Simulation summary

Task: estimate the PBEsol result for AlNi3 [Pm-3m, cubic] (L12 structure, in shear on (111) along [11-2], other stresses relaxed).
Answer: linear-elastic shear modulus 67 GPa

Q: What does r2SCAN give for BeSe [F-43m, cubic] (in shear on (111) along [11-2], other stresses relaxed)?
A: The linear-elastic shear modulus is 47 GPa.

Task: estimate the r2SCAN result for TaN [P-6m2, hexagonal] (WC-type structure, in shear on (11-20) along [0001], other stresses relaxed).
Answer: linear-elastic shear modulus 251 GPa

Task: estimate the r2SCAN result for NiSi2 [Fm-3m, cubic] (fluorite-type structure, in shear on (001) along [100], other stresses relaxed).
Answer: linear-elastic shear modulus 102 GPa